1. In-Ga-Zn oxide (amorphous, 3:1:1 metal atomic ratio), O atom (neighbours Ga at 1.88 Å (which has 4 O), In at 2.17 Å (6 O), In at 2.24 Å (6 O), In at 2.38 Å (5 O)), defect-free, melt-quenched sample 1, broadened by 1 eV, energy scale aligned to the experimental peak of ZnO: LAK with a full core hole on r2SCAN geometries (remark: such values missed their lab check; a learned potential made the glass) O K-edge absorption onset at a cross section of 0.25 Mb 532.19 eV, intensity-weighted mean energy of the O K-edge absorption (528–548 eV) 538.14 eV, X-ray absorption peak energy E_p (O K edge, 1st of 3 peaks) 533.7 eV, O K-edge XAS peak position (peak 2 of 3) 536.5 eV, energy of the 3rd of 3 absorption maxima at the oxygen K edge 539.8 eV
2. Au (Fm-3m), H migration by the interstitial mechanism, path: the lowest for long-range travel: r2SCAN meta-GGA (remark: the same calculation in PBEsol missed its lab check) lowest principal value of the migration dipole tensor, P_saddle − ⟨P_ground⟩ with the ground state averaged over its orientations (positive when it dilates the lattice) -0.7 eV, intermediate principal value of the saddle-point elastic dipole tensor relative to the orientation-averaged ground state (positive = expansive) -0.2 eV, largest eigenvalue of ΔP_ij = P_ij(saddle) − ⟨P_ij(ground state)⟩ averaged over orientations (positive for lattice expansion) -0.2 eV
3. elemental silicon-I, substitutional S (S_Si), defect charge +1, spin magnetic moment 1 μ_B: r2SCAN meta-GGA distance between S and its nearest Si neighbour 2.40 angstrom, bond-stretching force constant k between S and its nearest Si neighbor 2.0 eV/Å², S–Si distance (2nd to 4th nearest Si atoms) 2.47 angstrom, bond-stretching force constant between sulfur and each of its 2nd to 4th closest silicon atoms 0.1 eV/Å²
4. free-standing HfO2 slab (parent phase: tetragonal P42/nmc, orientation: (110), cation layers: 6), Miller indices referred to a 3.6 × 3.6 × 5.2 Å cell, 2 HCl adsorbed per 26 Å² surface cell on each side: LDA on r2SCAN+rVV10 geometries (remark: not checked against measurements; it may have no barrier to the lower form; only metastable) surface energy σ (mean of both faces, relative to the crystal and free HCl at 0 K) -0.3 J/m^2, energy with respect to the bulk monoclinic (P21/c) phase and isolated HCl at 0 K 46.1 meV per cation
5. Mo(110) bearing 0.9 terrace F per nm², etch step *Mo + *F → MoF(g) (the Mo is an adatom, and takes F from the terrace), cell area 1.12 nm²: rev-vdW-DF2//r2SCAN+rVV10 (remark: not checked against measurements) E_rxn to the adsorbed product state 0.13 eV, E(adsorbed product, lowest form found) − E(reactant state) -0.17 eV
6. alpha-quartz SiO2 (P3221), Ir on Si's site, charge 0, spin 3/2, about C1 symmetry, nucleus: Si with 4 O at 1.61 to 1.62 Å, 3.19 Å from the atom with the most spin: HSE06 hybrid DFT (remark: the isotropic part lacks core polarization) ²⁹Si Fermi contact term -3.08 MHz, axial component b of the ²⁹Si hyperfine tensor (A∥ = a + 2b) -0.76 MHz
7. C2H4(ads) → 2 CH2(ads) on Pt(111): rev-vdW-DF2 (remark: not checked against measurements) reaction energy for separately adsorbed reactants and products 0.61 eV
8. SiMe4 adsorbed on bare Ru(0001), adsorbed as the whole molecule, 0.99 per square nanometre: r2SCAN+rVV10 surface deformation energy 0.05 eV, adsorbate deformation energy 0.10 eV, interaction energy between the distorted adsorbate and distorted surface -0.77 eV, E_ads,nl (nonlocal dispersion part of the adsorption energy) -0.48 eV
9. AlN (wurtzite), Lu content 8.33% of cation sites, zero stress, one Al44Lu4N48 special quasirandom structure (SQS), single-domain: r2SCAN+rVV10 (remark: not checked against measurements) stiffness matrix element C11 368 GPa, stiffness matrix element C12 142 GPa, stiffness matrix element C13 117 GPa, stiffness matrix element C33 330 GPa, stiffness matrix element C44 113 GPa
10. aqueous conversion of [Cu(C2H6O7P2)(H2O)]⁻ (distorted T-shaped, singlet, ligand bound by 2 phosphoryl O, protonated at alcohol O and phosphoryl O ×2) to [Cu(C2H6O7P2)(H2O)2]⁻ (tetrahedral, singlet, ligand bound by 2 phosphoryl O, protonated at alcohol O and phosphoryl O ×2), balanced by liquid water; ligand, in any protonation state: 1-hydroxyethane-1,1-diphosphonate: LC-ωPBE-D3(BJ)/SMD//B3LYP-D4 with no outer waters (remark: not checked against measurements) standard Gibbs energy change at 25 °C 9.4 kJ/mol
11. 180° wall between polar domains on the (21-30) plane of wurtzite Al0.667Y0.333N, IDB* wall with one kink per 2.5 unit cells, moving by kink propagation, one random alloy configuration with 216 sites: r2SCAN+rVV10 unit-cell edge a of a single domain 3.339 angstrom, c-axis length of the single-domain crystal 5.200 angstrom
12. trimolybdenum silicide (Pm-3n), Mo-on-Si antisite defect (Mo_Si): r2SCAN meta-GGA point-defect relaxation volume from a 128-site supercell calculation 6.0 Å3, Bader charge of the Mo antisite atom -0.03 e
13. an O vacancy with added H near the interface of amorphous SiO2 on amorphous InGaZnO4 (model 2), 1.7 Å into the amorphous SiO2 from interface 1: r2SCAN meta-GGA (remark: one site in one model; the passivant doesn't stay bonded at the defect; includes a wider rearrangement of the stack; an unsure charge correction; not checked against measurements) binding energy E_b referenced to an isolated H atom, positive for a bound state, for the Fermi level at the conduction band minimum of amorphous InGaZnO4 3.56 eV
14. bromine–gold neutral-atom pair in isolation, lowest-lying state found, measured from the free-atom dissociation limit: scalar-relativistic r2SCAN (remark: not checked against measurements) interaction energy ΔE_int at 0.35 Å 9449.4 eV, interaction energy ΔE_int at 0.4 Å 6513.0 eV, interaction energy ΔE_int at 0.45 Å 4595.0 eV, interaction energy ΔE_int at 0.5 Å 3268.8 eV, interaction energy ΔE_int at 0.6 Å 1731.7 eV, interaction energy ΔE_int at 0.7 Å 994.0 eV
15. CaPb3 (Pm-3m), crystal structure from r2SCAN: r2SCAN+SOC + Boltzmann transport with a constant relaxation time (remark: the same calculation in r2SCAN missed its lab check on Hall coefficients for a constant mean free path; the lattice has imaginary phonons at 295 K in one or more functionals) low-field ordinary Hall constant at 295 K (positive if hole-like) -0.853 ×10⁻¹⁰ m³/C
16. gas-phase reaction Hf(iPr)Cl3 → HfCl3 + iPr: a collision-limit estimate on CCSD(T)//PBE0-D3(BJ) (remark: not checked against measurements) common logarithm of an upper bound on the high-pressure-limit rate constant in s⁻¹ at 200 °C -12.8, common logarithm of an upper bound on the high-pressure-limit rate constant in s⁻¹ at 300 °C -7.2, common logarithm of an upper bound on the high-pressure-limit rate constant in s⁻¹ at 400 °C -3.4
17. amorphous Si3N4 with 4.3×10¹⁴ cm⁻² NH2 and 4.3×10¹⁴ cm⁻² NH, reaction RuO4 → RuO4* (in which the surface's Si-N bond parts) at a full inhibitor layer of octylphosphonic acid (bound by OctPO3H2 + NH2* → PC8H18O3* + NH3; 4.3 per nm²), surface cell area 1.16 nm², p = 10 Pa: transition-state theory on HSE06-D3(BJ)//r2SCAN+rVV10 (remark: not checked against measurements; from a constrained structure, not a true saddle; its edge-sharing tetrahedra may be unusually reactive; one patch of a glass that a learned potential made; the final products' energy is unknown; the slab has a lower form; with estimated vibrations) log10 of the net rate per site in s⁻¹ at 150 °C, ignoring competing reactions -56.7, log10 of the net rate per site in s⁻¹ at 250 °C, ignoring competing reactions -45.7, log10 of the net rate per site in s⁻¹ at 350 °C, ignoring competing reactions -38.2
18. YPd (Cmcm): RPBE a 3.7807 angstrom, length of lattice vector b 10.6642 angstrom, lattice constant c 4.6264 angstrom
19. adsorbed SiH3F on Si–Ti-terminated C54-TiSi2(131) (lattice constants ordered a < b < c): rev-vdW-DF2 closest Si(ads)–Ti(surf) contact 2.62 angstrom, minimum Si(ads)-Si(surf) bond distance 2.84 angstrom, closest H(ads)–Ti(surf) contact 1.83 angstrom, F–Si bond length in the adsorbate 1.64 angstrom, longest Si-H bond length in the adsorbate 1.66 angstrom
20. bare α-Al2O3(0001), F atom (bonded to C, and to Al of the surface) of intact adsorbed hexafluorobutadiene, coverage 0.73 per nm²: r2SCAN+rVV10 F–C bond length 1.44 angstrom, r(F_ads–Al_surf) 1.92 angstrom, vertical offset Δz from the highest non-H atom of the pre-adsorption surface 2.0 angstrom
21. zinc monoxide (P63mc), threading mixed (a+c) dislocation, Burgers vector 1/3⟨11-23⟩, line along [0001], glide plane (1-100), core structure: 5/7 ring, dipole array with cores 18 Å apart: HSE06 on r2SCAN geometries (remark: the same calculation in r2SCAN missed its lab check; the lowest core is split in two, so its energy depends on the cell; the structures' cores lie at unlike spacings) relative core energy ΔE_core (vs the r2SCAN ground-state core) 0.152 eV/Å
22. reaction Ni(dmap)* → Ni(CH3N(CH2)CH2CH(CH3)O)* + H* on Ni(111), dmap: 1-dimethylamino-2-propoxide: r2SCAN+rVV10//rev-vdW-DF2 (remark: this method puts whole depositions too far uphill) reaction energy for separately adsorbed reactants and products 0.06 eV
23. amorphous Ga2O3 containing one interstitial N2 molecule, Fermi level at the bottom of the conduction band, with N2 gas as the reference state: HSE06 hybrid DFT (remark: a learned potential made the glass; not checked against measurements; without dispersion) SD of E_f over sites next to voids (q = 0) 0.61 eV
24. gas-phase reaction SnMe(OMe)3 → Sn(OMe)3 + Me: PBE0-D3(BJ) bond dissociation enthalpy at 298 K 272.0 kJ/mol, ΔS of reaction at T = 298 K and p = 1 bar 164 J/(mol K)